First-principles data

Within GGA-PBEsol, adsorbed atomic H on the (111) surface of cobalt in No. 225 (unreconstructed vicinal (332), close-packed B-type steps (triangular microfacet), terrace width 11.3 Å, one H per 7.3 Å of step length, H at a step site bound to 2 step-edge and 1 step-foot Co) is found to have a μ(H) of 0.0 μB.